Q: What does DFT (LDA) give for the AlAg6 (001) surface in No. 139 (thickness t = 13.5 Å)?
A: The calculated E_g is 0.00 eV.

Task: estimate the DFT-HSE06 result for the Li3SbNi2O6 (010) surface in No. 12 (thickness t = 13.4 Å).
Answer: calculated E_g 3.79 eV

Task: estimate the DFT-r2SCAN result for FrCuO in Cmcm.
Answer: cell volume per atom 27.1 Å³/atom

Q: What does SevenNet-0 (machine-learned potential) give for Ta4Mo3 in R3m?
A: The K_0 is 226 GPa.

Q: What does r2SCAN+D3(BJ) give for the Cu4AgPt2 (11-20) surface in No. 160 (thickness t = 6.7 Å)?
A: The calculated E_g is 0.00 eV.

Task: estimate the DFT (LDA) result for a neutral aluminum-site vacancy (V_{Al}) (next to 6 Al, 2 Ga and 4 Zn) in Al3Ga2Zn2 in No. 2 (28 atoms/cell).
Answer: DOS within ~0.4 eV of E_F 0.367 states/eV per atom

Task: estimate the r2SCAN+D3(BJ)+SOC result for a neutral strontium-site vacancy (V_{Sr}) in Zn7IrSr2 in No. 115 (30-atom cell, chemical potentials of the pure elements).
Answer: formation enthalpy 3.44 eV

Q: What does DFT-PBEsol give for Ga4Ni3CoPt4 in No. 2?
A: The calculated E_g is 0.00 eV.

Task: estimate the DFT-r2SCAN result for the Ti2ScSb (001) surface in No. 63 (thickness t = 8.0 Å).
Answer: calculated E_g 0.00 eV

Task: estimate the BEEF-vdW result for the (11-20) surface of Ba2PtSi in R3m (4.3 Å film) (remark: doubtful: it includes the strain energy of another functional's geometry).
Answer: specific surface energy 0.51 J/m^2

Task: estimate the DFT-r2SCAN result for an antimony atom occupying a selenium lattice site (Sb_{Se}) (site 1 of 4) in Zn3SSe2 in No. 8 (1 of 12 replaced).
Answer: a-axis lattice constant 14.74 Å, b-axis lattice constant 3.937 Å, c 9.445 Å, average bond length at the dopant site (4 nearest neighbors) 2.553 Å and volume change per atom 1.277 %

Q: What does DFT-PBEsol give for Bi substituting for Se (next to 2 Ge and 1 Sn) in a sheet of SnGeSe2 (1 in 16)?
A: The calculated largest gap near E_F is 0.476 eV and the calculated E_LUMO − E_HOMO is 0.000 eV.

Q: What does DFT-PBEsol give for the SnAg2Te3 (110) surface in No. 36 (thickness t = 6.7 Å)?
A: The specific surface energy is 0.25 J/m^2.

Task: estimate the DFT-r2SCAN result for a sulfur atom occupying a carbon lattice site (S_{C}) in TlHf2C MAX phase (dopant: S, 25%).
Answer: DOS within ~0.4 eV of E_F 0.344 states/eV per atom

Q: What does DFT-PBEsol give for Au8Pt in No. 139?
A: The cell volume per atom is 16.7 Å³/atom.

Task: estimate the DFT-HSE06 result for the Cu2Cs2SSe (010) surface in No. 38 (thickness t = 5.4 Å).
Answer: calculated E_g 2.25 eV

Task: estimate the DFT-HSE06 result for the Ga2MgGeN4 (100) surface in No. 121 (thickness t = 9.2 Å).
Answer: EA 5.67 eV

Q: What does PET-OMat-S (machine-learned potential) give for neutral antisite chromium on the cobalt sublattice (Cr_{Co}) in Al5CoCr in No. 123 (28-atom cell, chemical potentials of the pure elements)?
A: The formation enthalpy is 2.04 eV.

Task: estimate the ωB97X result for neutral antisite arsenic on the phosphorus sublattice (As_{P}) in Sr3Ba3As4P2 in No. 189 (36 atoms/cell).
Answer: calculated largest gap near E_F 5.307 eV and calculated E_LUMO − E_HOMO 5.307 eV

Task: estimate the MACE-MPA-0 (machine-learned potential) result for CoErC in No. 131.
Answer: cell volume per atom 14.7 Å³/atom

Task: estimate the DFT-HSE06 result for the scheelite-type europium(III) vanadate (001) surface (thickness t = 8.5 Å).
Answer: EA 5.45 eV

Task: estimate the SevenNet-l3i5 (machine-learned potential) result for the Ga2CuAu4 (010) surface in No. 55 (thickness t = 12.0 Å).
Answer: specific surface energy 0.74 J/m^2

Task: estimate the DFT-HSE06 result for a scandium atom occupying a zirconium lattice site (Sc_{Zr}) (8-fold site) in Pb3Zr5 in No. 193 (1 of 20 replaced).
Answer: DOS within ~0.4 eV of E_F 0.482 states/eV per atom

Task: estimate the optPBE-vdW result for SnAg6Mg8 in No. 148.
Answer: DOS within ~0.4 eV of E_F 0.343 states/eV per atom